First-principles data

Calculations on ZrCaCl6 (C2/m) with r2SCAN+rVV10 yield an electron effective mass along [101] of 1.1 m_0, an electron effective mass along [010] of 2.1 m_0 and an electron effective mass at 2° from [10−1] of 6.9 m_0.

With r²SCAN, we obtain for Mg5PdAu2Sn2 (P4/mbm) a density of states at the Fermi energy of 0.30 per eV per atom.

Calculations on C5H16Cl2MgO9P2 (P-1) with HSE06 yield a calculated band-gap energy of 6.26 eV.

With r2SCAN+rVV10, we obtain for Bi2CdCs4 (R-3m) an enthalpy of formation of -0.51 eV per atom.